Calculated properties

SnFeNiMgSe₄ [P4̄m2] was studied in r²SCAN+rVV10, where its largest atom-resolved magnetic moment equals 3.22 μB, its saturation magnetization equals 0.02 T, its Fermi-level spin polarization magnitude equals 42 % and its energy advantage of parallel spin alignment over the best alternative arrangement equals -229 meV per magnetic atom.

Within r²SCAN, the (110) facet of Al₂RhFe [Pmmn] is found to have an E_vac − E_F of 4.79 eV.